Calculated properties

According to DFT-r2SCAN, a (11-20)-oriented trigonal PdNiSi surface in P3m1 (7.9 Å thick film) has a work function of 4.88 eV. According to DFT-r2SCAN, a (001)-oriented monoclinic CoPdSi2 surface in P21 (13.8 Å thick film) has a work function of 4.91 eV. According to DFT-PBE, a (100)-oriented orthorhombic Ni2GeNb surface in Pmmn (8.0 Å thick film) has a work function of 4.50 eV. According to DFT-PBE, the (100) surface of HfZrCN in Pmn21 (4.8 Å film) has a work function of 3.42 eV. According to DFT-PBEsol, a free-standing 2D crystal of CuS has a work function of 4.96 eV. According to DFT-PBE, a (001)-oriented α-WSi2 surface (15.6 Å thick film) has a work function of 4.51 eV. Experimentally, WSi2 (I4/mmm) has a work function of 4.7 eV (approximate mid-value of reported values). At the DFT-PBE level, a (110)-oriented film of RuIr (t_film ≈ 8 Å, surface ∥ parent {100}_cubic, outermost Ir → Ni) shows a work function of 4.55 eV. According to DFT-PBE, a (11-20)-oriented hexagonal CoCu surface in P-6m2 (3.7 Å thick film) has a work function of 3.72 eV. At the DFT-PBEsol level, a (001)-oriented B1 YBi surface (9.4 Å thick film) shows a work function of 3.87 eV. According to DFT-PBEsol, a (010)-oriented orthorhombic MoGeSi surface in Cmmm (12.1 Å thick film) has a work function of 4.39 eV. According to DFT-r2SCAN, a free-standing 2D crystal of monoclinic GaNbS2Se2 in Pm (1-layer) has a work function of 5.66 eV. According to DFT-PBE, a (100)-oriented tetragonal CoNi2Si6 surface in I4/mmm (7.6 Å thick film) has a work function of 4.96 eV. At the HSE03 level, a (100)-oriented monoclinic Sc5InN6 surface in C2/m (4.8 Å thick film) shows a work function of 3.26 eV. At the DFT-PBEsol level, a (10-10)-oriented rhombohedral TiNbC2 surface in R-3m (4.5 Å thick film) shows a work function of 3.95 eV. At the DFT-PBEsol level, a (10-10)-oriented trigonal Zr3CN2 surface in P-3m1 (8.5 Å thick film) shows a work function of 3.63 eV. At the WC level, a (110)-oriented orthorhombic BaCaSi4 surface in C2221 (19.5 Å thick film) shows a work function of 2.38 eV. According to DFT-PBEsol, the (110) surface of PtNiGeSi in P4mm (4.7 Å film) has a work function of 4.88 eV. According to DFT-PBEsol, a (010)-oriented marcasite-type NiAs2 surface (5.8 Å thick film) has a work function of 4.64 eV. At the DFT-PBE level, a (11-20)-oriented rhombohedral PdAu surface in R-3m (5.6 Å thick film) shows a work function of 5.14 eV. According to DFT-PBEsol, a (001)-oriented orthorhombic V3Si4As2 surface in C222 (6.4 Å thick film) has a work function of 4.35 eV. According to DFT-PBEsol, a (11-20)-oriented hexagonal LaCu2 surface in P6/mmm (10.7 Å thick film) has a work function of 3.47 eV. According to DFT-PBEsol, a (001)-oriented monoclinic MnFe2Co2 surface in C2/m (4.4 Å thick film) has a work function of 4.38 eV. At the DFT-PBEsol level, a (001)-oriented monoclinic Ta6Mo surface in C2/m (14.5 Å thick film) shows a work function of 3.85 eV. At the DFT-PBEsol level, a (111)-oriented film of Pd (thickness ≈ 11 Å) shows a work function of 5.34 eV.